Computed values

Within PBEsol ΔSCF on r2SCAN+rVV10 geometries, a surface Mo atom (bonded to H and 10 Mo, and to 2 C of the adsorbate; 0.1 Å above the adsorbate-free surface's top heavy atom) beside reacted GaEt3 (split into C4H10Ga (on Mo) and C2H5 (on Mo)) on clean Mo(110) (coverage 0.89 × 10¹⁴ cm⁻²) (remark: its lab check passed, but had no case like this; other products may be lower) is found to have a core-level Mo 3d5/2 binding energy (from the Fermi level, calibrated to one measured line) of 227.86 eV and a core-level Mo 3d5/2 binding-energy shift (relative to the substrate's own line) of -0.04 eV.